Calculated properties

r2SCAN run on Ta2Sn (I4/mmm, tetragonal), titanium at the tantalum position, site fraction 1/18 finished: density of states within about 0.4 eV of the Fermi level = 0.461 states/eV per atom
r2SCAN+D3(BJ)-ATM run on Nb2Te3 (P21/m, monoclinic), (110) face, 9.5 Å thick finished: ionization potential = 3.87 eV
r2SCAN run on pentavanadium octasulfide (V5S8) (C2/m, monoclinic), hafnium at the vanadium position (site 1 of 3), site fraction 1/10 finished: substitution energy = -2.17 eV
rev-vdW-DF2 run on LaRu2GeP (I4mm, tetragonal), neutral native lanthanum interstitial, pure-element reservoirs, 25-atom supercell (remark: doubtful: it includes the strain energy of another functional's geometry) finished: formation energy = 7.00 eV
PBEsol run on Fe2CoAl (Pmmm, orthorhombic) finished: lattice constant a = 2.813 Å, lattice constant b = 3.935 Å, lattice constant c = 4.003 Å
r2SCAN+SOC run on W5Mo3 (Pmm2, orthorhombic), neutral tungsten monovacancy (site 1 of 5), 32-site supercell finished: density of states within about 0.4 eV of the Fermi level = 0.488 states/eV per atom
BLYP run on Sc3Au2Al4 (C2/m, monoclinic) finished: computed band gap = 0.00 eV
r2SCAN run on ZrTiIr2Co2Zn2 (P-4m2, tetragonal), neutral zinc monovacancy (site 2 of 2), pure-element reservoirs, 32-atom supercell finished: formation energy = 2.67 eV